Computed values

## TmZn (space group Pm-3m)
PBEsol results
lattice constant a: 3.459 Å
experiment: a = 3.516 Å (CsCl type, 298 K)